{"formula": "NbMoO4", "sg": "I-4m2", "case": "neutral Mo vacancy, 30-atom cell", "xc": "r²SCAN", "average outward breathing displacement of the defect's nearest neighbours [Å]": 0.052, "largest displacement of a host atom [Å]": 0.348}
{"formula": "monoclinic Sr2Sb2O2Se3", "sg": "No. 12", "xc": "r²SCAN", "formation energy from the elements [eV/atom]": -1.70}